TiCoSi (P-62m) was studied in PBEsol, where its volume equals 12.6 Å³ per atom.
Within PBEsol, Fe₅Co₄Pd (P4/mmm) (+1% biaxial strain in the (001) plane) is found to have a density of states within about 0.2 eV of the Fermi level of 0.778 states/eV per atom, a spin polarisation near the Fermi level of -65.08 %, a largest spin moment on one atom of 2.853 μB, an energy relative to the unstrained cell of 1.405 meV/atom and a mean in-plane stress, positive in tension of 2.157 GPa.
HgZn₃S₄ (Pm) was studied in Stillinger-Weber (force field), where its volume equals 21.1 Å³ per atom.
Within LDA, a sheet of CdSn3O4 (-2% uniaxial strain in its plane, at right angles to a shortest lattice vector) (remark: doubtful) is found to have a mean electron mass of 2.62 electron masses.
NbReS₄ (P6̄m2) was studied in LDA, where its energy of formation equals -0.89 eV per atom.
Within PBEsol, Ga₃B₃N₅As (Cm) (+0.8% uniaxial strain along [100]) is found to have a longest distance from N to its first shell of neighbours of 1.847 Å and a mean transverse strain of -0.268 %.
In the lab, BN (P63/mmc) shows a formation enthalpy of -254.4 kJ/mol (hexagonal, 298 K). Within rev-vdW-DF2, hexagonal boron nitride is found to have an energy of formation of -1.37 eV per atom.
Within PET-OMAD-S+D3(BJ) (machine-learned potential), Ga₅Al₃Se₈ (P3m1) is found to have an elastic constant C44 of 13.07 GPa.
Within PBE+U, β-manganese(II) pyrovanadate is found to have a net moment of 0.91 μB per atom.
Within SCAN, SnCSi₂O₈ (C2) (-2.25% biaxial strain in the (001) plane, other dimensions held) is found to have a mean electron mass of 0.64 electron masses.
Within LDA, a two-dimensional (2D) nanosheet of In₆Te₃SeS₂ (remark: doubtful) is found to have an ionization potential of 5.81 eV.
NaS (Pm-3m) was studied in PBE, where its density of states within about 0.2 eV of the Fermi level equals 0.874 states/eV per atom and its mean Fermi velocity equals 5.091 10⁵ m/s.